Simulation summary

WPd3 (space group I4/mmm), (100) surface, 7.7 Å film by PBEsol → work function 5.11 eV
Ta₃Mo (space group P2₁/m), (0 1 0) face, film 4.6 angstroms in thickness by HSE06 → work function 4.66 eV
Pt₂Pd₈Bi (space group C2/m), (1 0 0) face, film 20.7 angstroms in thickness by HSEsol → work function 5.28 eV
barium disilicide (BaSi₂) (space group P4₃32), (0 0 1) face, film 11.7 angstroms in thickness by sX-LDA (remark: doubtful: the k-mesh, or the interpolation on it, may be too coarse) → work function 3.23 eV
W7Ni6 (space group R-3m), (10-11) surface, 8.1 Å film by HSE06 → work function 4.64 eV
Cr₈Ru (space group I4/mmm), (1 1 0) face, film 18.1 angstroms in thickness by r2SCAN → work function 4.99 eV
Ta₈Ir (space group I4/mmm), (1 1 0) face, film 6.8 angstroms in thickness by HSE12s → work function 4.93 eV
MoRh3Zn2 (space group P4/mmm), (101) surface, 5.4 Å film by r²SCAN+SOC → work function 4.20 eV
Au₃GeSb (space group P-1), (0 1 0) face, film 6.2 angstroms in thickness by PBEsol → work function 4.61 eV
Pd2P (space group Cmc21), (010) surface, 8.3 Å film by r2SCAN → work function 5.10 eV
LaCo₂P₂ (space group P4/nmm), (1 0 0) face, film 8.0 angstroms in thickness by SOGGA → work function 3.82 eV
AgCu₆ (space group Immm), (0 1 0) face, film 8.7 angstroms in thickness by vdW-DF-cx → work function 4.29 eV
IrGa₂O₆, (010) thin film, ~10 Å thick, indexed on the ordered crystal's axes, outermost O replaced by S by PBEsol → work function 5.98 eV
Sr3Mg2Au3Sn (space group Amm2), (010) surface, 13.5 Å film by PBEsol → work function 2.83 eV
Hf₄AuGaN₂ (space group P-6m2), (11-20) face, film 8.0 angstroms in thickness by PBEsol → work function 3.45 eV
Sc4RuCo (space group I422), (100) surface, 12.5 Å film by HSE06 → work function 2.62 eV